DFT results

With r2SCAN, we obtain for NdCuO3 (Pnma) a rigidity modulus of 55 GPa and a modulus of elasticity in tension of 141 GPa. With r2SCAN, we obtain for CsBaSr2Ge4 (Pmmn, orthorhombic) a rigidity modulus of 17 GPa and a modulus of elasticity in tension of 43 GPa. With r2SCAN, we obtain for CoGa3Si2O10 (P21212, orthorhombic) a rigidity modulus of 78 GPa and a modulus of elasticity in tension of 201 GPa. With r2SCAN, we obtain for K5Ti3ON5 (C2, monoclinic) a rigidity modulus of 19 GPa and a modulus of elasticity in tension of 49 GPa. Calculations on VW2Ni4Pt2 (Immm) with r2SCAN yield a rigidity modulus of 114 GPa and a modulus of elasticity in tension of 300 GPa. Calculations on TiSiO4 (F-43m) with r2SCAN yield a rigidity modulus of 28 GPa and a modulus of elasticity in tension of 77 GPa. With r²SCAN+rVV10, we obtain for InSnS2Cl (Pnma) a rigidity modulus of 12 GPa and a modulus of elasticity in tension of 30 GPa. With r²SCAN+rVV10, we obtain for In2Se3 (Cc, monoclinic) a rigidity modulus of 15 GPa and a modulus of elasticity in tension of 38 GPa.